First-principles data

crystal, symmetry, system, method, remark, result, measured
HS–Si–O–Si(NH)–OH dimers at +0.5% strain, -, -, DFT-PBE, -, steric and strain contribution to the energy 0.61 eV per dimer; ionization potential 4.86 eV, -
"AlSb on GaSb at +0.9% strain, cation first", -, -, our DFT code (LDA), positive if it keeps its carrier in the second material, valence band offset 0.425 eV; ΔEc 1.00 eV, -
leiteite (zinc metaarsenite), -, -, r2SCAN+D4, -, net magnetization 0.00 μB/atom, -
La3Sn, Pm-3m, -, DFT-PBE, -, calculated bandgap 0.00 eV, -
Nd2Ni4GeP3, P4mm, -, DFT-r2SCAN, 4f moments left out, net magnetization 0.00 μB/atom, -
MgZrTeO6, P312, -, DFT-r2SCAN, -, formation energy per atom -2.30 eV atom⁻¹, -
Be4P6N12Te, I-43m, -, DFT-HSE06, -, calculated bandgap 4.94 eV, -
(131)-oriented TmNiGe3 surface, Cmmm, spin-paired calculation, DFT-r2SCAN, -, surface formation energy 1.07 J/m2, -
ScIr6P4, P-6, -, DFT-r2SCAN, -, average volume per atom 14.5 Å³/atom, -
"ZrN on 1.8 nm HfO2 and 0.7 nm SiO2, cap plane with 2 Zr, oxygen plane with 3 vacant, contact plane with 4 vacant", -, -, VASP (PBE), -, "gate threshold voltage 0.119 V; channel charge density 9.05 10¹²/cm²; effective work function of the gate electrode (Φm,eff) 4.32 eV", -
LaPd2Ga, Pnma, -, DFT-r2SCAN, -, calculated bandgap 0.00 eV, -
LiIrS2, P-3m1, -, r2SCAN+rVV10, -, ρ 6.99 g/cc; energy above the lowest-energy combination of other phases 7 meV/atom; cohesive energy of the solid 4.73 eV atom⁻¹, -
CaBi2O6, P-31m, -, r2SCAN+rVV10, -, formation energy per atom -1.54 eV atom⁻¹, -
Fe2SiP, P21, -, DFT-r2SCAN, -, average volume per atom 10.7 Å³/atom, -
Ti2Ge3Se, Cmcm, -, DFT-r2SCAN, -, net magnetization 0.00 μB/atom, -
Ni6SnTe2, I4mm, -, DFT-r2SCAN, the magnetic order is undecided, largest site-resolved magnetic moment 0.15 μB; Js 0.02 T; absolute spin polarisation at the Fermi level 11 %; energy of the lowest non-ferromagnetic order relative to the ferromagnetic state 0.0 meV per magnetic atom, -
CsCuSnF6, I-4m2, -, DFT-r2SCAN, -, ρ 4.10 g/cc; energy above the lowest-energy combination of other phases 108 meV/atom; cohesive energy of the solid 3.91 eV atom⁻¹, -
"50% InSe-alloyed GaSe:P (N_P = 10^17.55 cm⁻³, T_growth = 650 °C, anion share = 1)", -, -, our DFT code (r2SCAN), -, log10 of the hole concentration in cm⁻³ 16.91; log10 of the number of compensating elementary charges per cm³ 13.48; supersaturation in energy terms 0.0726 eV, -
Y2ScO3Cl3, C2/m, -, DFT-r2SCAN, -, ρ 3.67 g/cc; cohesive energy of the solid 6.12 eV atom⁻¹, -
NaLiTiF6, P312, -, r2SCAN+rVV10, -, net magnetization 0.00 μB/atom, -
ScPt2Si2, C2/m, H in an interstitial position (H_i), DFT-PBEsol, -, Eb of one added H atom -0.35 eV; volume occupied by a single inserted H atom 0.8 Å^3; difference in total cell magnetic moment (with minus without one interstitial H atom) 0.00 μB, -
Be4TeO7, F-43m, -, DFT-r2SCAN, -, net magnetization 0.00 μB/atom, -
delafossite cuprous aluminate, R-3m, -, DFT-r2SCAN, -, ρ 5.14 g/cc; energy above the lowest-energy combination of other phases -29 meV/atom; cohesive energy of the solid 5.58 eV atom⁻¹, "density 5.104 g/cm³ (rhombohedral, X-ray)"
(20-1)-oriented La2W2C3 surface, C2/m, -, RPBE, -, "Ea(H2(g) dissociative adsorption, RPBE) 0.00 eV; E_ads(dissociated H2, adjacent fragments, RPBE) -0.86 eV; RPBE transition-state energy for H2 dissociation -0.01 eV", -
CsPt, R-3m, -, optB86b-vdW, -, ρ 7.80 g/cc; DOS at the Fermi level 0.34 per eV per atom, -
⅔ CN + ⅓ As on the C face of 3C-SiC(111), -, -, our DFT code (LDA), counted from the hydrogen-terminated face, induced surface stress -6.45 N/m, -
ErCu2P2, P-3m1, -, DFT-r2SCAN, -, formation energy per atom -0.84 eV atom⁻¹, -
SrLaAl4, P6/mmm, -, DFT-r2SCAN, -, ρ 3.42 g/cc; cohesive energy of the solid 3.75 eV atom⁻¹; DOS at the Fermi level 0.35 per eV per atom, -
ZrMoRu2P2, P21/m, -, DFT-PBEsol, -, calculated bandgap 0.00 eV, -
YNbSi, P4/nmm, -, DFT-r2SCAN, -, average volume per atom 20.9 Å³/atom, -
Ge1Si3 slab terminated by hydrogen on one face and hydrogen on the other with 10¹³ excess electrons per cm², -, -, "VASP (PBE, rigid bands)", -, Stark-effect gap shift ΔEg 118 meV; gate electrode voltage 1.54 V; t_CET 1.77 nm, -
(112)-oriented CsCu2S2 surface, I4/mmm, -, DFT-PBE, -, WF 3.96 eV, -